First-principles data

Calculations on neutral Ar_i in CaCu5-type Pt5Sr (Sr-rich case, periodic cell with 36 atoms) with PET-OMAD-S (machine-learned potential) yield an E_form of 3.78 eV.